{"formula": "extra Cu atom in low-density amorphous SiO₂", "case": "charge q = 0, average of all cells", "xc": "r²SCAN+rVV10 on r²SCAN geometries", "remark": "not checked against measurements; the glass is a bond-switching model", "barrier to diffuse 10 Å from its lowest-energy site [eV]": 0.51}